The complex formed by gallium substituting for aluminum and hydrogen in an interstitial position in wurtzite AlN in P63mc, no. 186 (charge +1, Cs symmetry) was studied in HSE06 at r²SCAN's lattice (remark: the structure may be metastable in r2SCAN), where its bond length r(H–N) in the defect centre equals 1.007 Å and its d(H···N) from the defect H to the closest acceptor it faces equals 2.512 Å. Within r2SCAN, Al on Ga's site next to interstitial H in wurtzite GaN in P63mc (charge +1, Cs symmetry) is found to have a bond length r(H–N) in the defect centre of 1.011 Å, a mean separation of the defect's aluminum atom from 4 neighbouring nitrogen atoms of 1.885 Å and a net μ_spin of 0 μB.